Task: estimate the r2SCAN+D3 result for LuPtI in R-3m, #166.
Answer: volume 27.9 Å³/atom

Q: What does r2SCAN+rVV10 give for Ra2CdAs2 in Cmc21, #36?
A: The calculated band gap E_g is 0.46 eV.